DFT results

Compound & Symmetry & Case & Method & Remark & Result & lab value \\
\hline
rock-salt CdO & - & Al replacing Cd (Al_Cd), substituted fraction x = 1/16 & MACE-MPA-0 (machine-learned potential) & - & substitutional energy -3.53 eV & - \\
Tl₃AsSe₃ & R3m, no. 160 & (112̄0) surface plane, thickness t = 4.9 Å & HSE06@PBE & - & theoretical smallest valence-to-conduction band gap at the same k-point 2.370 eV & bulk Tl3AsSe3 (R3m): band gap = 1.3 eV \\
GeSi₅N₈ & Pm, no. 6 & neutral Si vacancy (V_Si) (site 3 of 5), supercell of 28 atoms & PBEsol & doubtful: the moment doesn't fit the electron count, so bands are partly filled on this k-mesh & net spin magnetization integrated over the cell 2.53 μB; max. atomic spin moment ms 0.626 μB & - \\
GaAl₄P₃As₂ & Imm2, no. 44 & - & PET-OMAD-S (machine-learned potential) & - & formation energy per atom -0.48 eV atom⁻¹ & - \\
1T-TaS₂ & P3̄m1, no. 164 & free-standing 2D crystal, 3 layers thick & PBE+D3(BJ) & - & density of states N(E) averaged over approximately EF ± 0.2 eV 0.479 states/eV per atom & - \\
WSiC₂ & P3m1, no. 156 & P replacing C (P_C) (next to 4 Si), substituted fraction x = 1/16 & PBEsol & - & substitutional energy 0.75 eV & - \\
InAl4P3As2 & Cm & (010) surface, 8.0 Å film & PBE+D4 & - & electron affinity 4.24 eV & - \\
SrPd₂As₂ & I4/mmm, no. 139 & neutral As vacancy (V_As), supercell of 25 atoms & PBE & - & density of states N(E) averaged over approximately EF ± 0.4 eV 0.456 states/eV per atom & - \\
GaAl₄As₅ & Imm2, no. 44 & (100) surface plane, thickness t = 6.1 Å & HSE06@PBE & - & theoretical smallest valence-to-conduction band gap at the same k-point 1.219 eV & - \\
Ge₂SbAsTe₅ & P3m1, no. 156 & neutral native Sb interstitial (Sbᵢ), 36 atoms per supercell, pure elements as reference & optB88-vdW & doubtful: it includes the strain energy of another functional's geometry & formation energy 2.30 eV & - \\
InGaAl₂O₆ & Cm, no. 8 & - & PBE & - & theoretical largest gap near EF 2.697 eV; theoretical energy gap between occupied and unoccupied states 2.697 eV & - \\
CoMoGe₂ & P2₁, no. 4 & (100) surface plane, thickness t = 9.6 Å & PBEsol & - & work function 4.61 eV & - \\
TaW₂ & Fmmm, no. 69 & (001) surface plane, thickness t = 13.5 Å & PBEsol & - & work function 4.90 eV & - \\
RhCuAl₂ & P4/mmm, no. 123 & (110) surface plane, thickness t = 6.3 Å & LDA & doubtful: it includes the strain energy of another functional's geometry & surface energy 1.88 J m-2 & - \\
LiTi₂O₄ & Imm2, no. 44 & H replacing O (H_O) (site 3 of 4), substituted fraction x = 1/20 & RPBE & doubtful: it includes the strain energy of another functional's geometry & substitutional energy 4.78 eV & - \\
VMoN₂ & P6₃/mmc, no. 194 & neutral Mo vacancy (Vac_Mo), supercell of 32 atoms & PBE & - & density of states N(E) averaged over approximately EF ± 0.4 eV 0.491 states/eV per atom & - \\
MgZnSiGeO6 & R3 & - & rigid-ion Morse (force field) & - & bulk elastic modulus 193 GPa & - \\
PtPd₂NiSi₄ & Pm, no. 6 & neutral Pd-on-Pt antisite defect (Pd_Pt) (site 2 of 2), supercell of 32 atoms & optB88-vdW & - & density of states N(E) averaged over approximately EF ± 0.4 eV 0.280 states/eV per atom & - \\
BiSb₃Se₃Te₃ & - & neutral Se vacancy (V_Se) (next to 2 Bi and 4 Sb) in a sheet, supercell of 20 atoms & r2SCAN+D4 & - & theoretical largest gap near EF 0.419 eV; theoretical energy gap between occupied and unoccupied states 0.419 eV & - \\
MnPBr & Pca2₁, no. 29 & (100) surface plane, thickness t = 5.8 Å & LDA & not the ground state; doubtful: it includes the strain energy of another functional's geometry & surface energy 0.68 J m-2 & - \\
GeSi3 & R3m & (11-20) surface, 5.8 Å film, hydrogen-capped & PBEsol & - & slab thickness between the outermost non-H nuclei 3.879 Å; shortest distance between non-H atoms 2.342 Å & - \\
CoNi₂Si₆ & P3̄m1, no. 164 & (112̄0) surface plane, thickness t = 5.6 Å & PBEsol & - & surface energy 1.74 J m-2 & - \\
Pb₄S₃Se & R3̄m, no. 166 & (112̄0) surface plane, thickness t = 10.7 Å & PBE+rVV10L & - & electron affinity 4.29 eV & - \\
PtBi₂ & I4/mmm, no. 139 & (100) surface plane, thickness t = 10.2 Å & PBEsol & - & mean NN distance 2.808 Å; extent of the slab's atomic coordinates along the surface normal 8.107 Å; smallest interatomic separation 2.691 Å & - \\